First-principles data

Formula, Space group, Functional, Result
Pd3NaSi2, Imm2, r2SCAN, interband part of Im ε(ω) at a photon energy of 3 eV 9.4; interband part of Im ε(ω) at a photon energy of 5 eV 6.3
ZnCu3Pt, C2/m, r2SCAN, interband part of Im ε(ω) at a photon energy of 3 eV 8.6; interband part of Im ε(ω) at a photon energy of 5 eV 6.3
InZnPdIr, F-43m, r2SCAN, interband part of Im ε(ω) at a photon energy of 3 eV 8.0; interband part of Im ε(ω) at a photon energy of 5 eV 6.5
GaRuV2, Immm, r2SCAN, interband part of Im ε(ω) at a photon energy of 0.5 eV 74; interband part of Im ε(ω) at a photon energy of 0.75 eV 50; interband part of Im ε(ω) at a photon energy of 1 eV 37; interband part of Im ε(ω) at a photon energy of 1.25 eV 32; interband part of Im ε(ω) at a photon energy of 1.5 eV 26; interband part of Im ε(ω) at a photon energy of 2 eV 28
GaRhNiMg, F-43m, r2SCAN, interband part of Im ε(ω) at a photon energy of 0.5 eV 43; interband part of Im ε(ω) at a photon energy of 0.75 eV 27; interband part of Im ε(ω) at a photon energy of 1 eV 22; interband part of Im ε(ω) at a photon energy of 1.25 eV 19; interband part of Im ε(ω) at a photon energy of 1.5 eV 17; interband part of Im ε(ω) at a photon energy of 2 eV 16
NiY2P, Amm2, r2SCAN, interband part of Im ε(ω) at a photon energy of 3 eV 8.5; interband part of Im ε(ω) at a photon energy of 5 eV 8.4
PdYSr2O6, Fm-3m, r2SCAN, interband part of Im ε(ω) at a photon energy of 3 eV 1.2; interband part of Im ε(ω) at a photon energy of 5 eV 2.2
AuAg2Sb, P4/mmm, r2SCAN, interband part of Im ε(ω) at a photon energy of 0.5 eV 23; interband part of Im ε(ω) at a photon energy of 0.75 eV 12; interband part of Im ε(ω) at a photon energy of 1 eV 9.8; interband part of Im ε(ω) at a photon energy of 1.25 eV 17; interband part of Im ε(ω) at a photon energy of 1.5 eV 20; interband part of Im ε(ω) at a photon energy of 2 eV 19
Sc3Au4Zn2In2, P-3m1, r2SCAN, interband part of Im ε(ω) at a photon energy of 0.5 eV 72; interband part of Im ε(ω) at a photon energy of 0.75 eV 47; interband part of Im ε(ω) at a photon energy of 1 eV 40; interband part of Im ε(ω) at a photon energy of 1.25 eV 33; interband part of Im ε(ω) at a photon energy of 1.5 eV 26; interband part of Im ε(ω) at a photon energy of 2 eV 14
Ag4Ca3Sr, Pmm2, r2SCAN, interband part of Im ε(ω) at a photon energy of 3 eV 3.0; interband part of Im ε(ω) at a photon energy of 5 eV 2.5
Rh2AuAl, P4/mmm, r2SCAN, interband part of Im ε(ω) at a photon energy of 3 eV 12; interband part of Im ε(ω) at a photon energy of 5 eV 5.1
NbMo14Al, Cmmm, r2SCAN, interband part of Im ε(ω) at a photon energy of 3 eV 27; interband part of Im ε(ω) at a photon energy of 5 eV 17